Calculated properties

CuMgNiSc(110) (space group F-43m, no. 216) (8.8 Å thick) was studied in BLYP, where its workfunction equals 3.19 eV.